First-principles data

At the r2SCAN, with a core hole level, Sc6RuTe2 [P-62m] shows a mean Sc 2p3/2 BE (with core hole) of 398.55 eV and a largest Sc 2p3/2 core-level shift between any two sites of 0.40 eV.
According to r2SCAN, with a core hole, Sc₆Fe₂Tl [Immm] has a mean Sc 2p3/2 BE (with core hole) of 398.28 eV and a largest Sc 2p3/2 core-level shift between any two sites of 0.25 eV.
At the r2SCAN, with a core hole level, Sc₃C₂ [R3̄m] (element: Sc) shows a mean Sc 2p3/2 BE (with core hole) of 398.10 eV and a largest Sc 2p3/2 core-level shift between any two sites of 0.07 eV.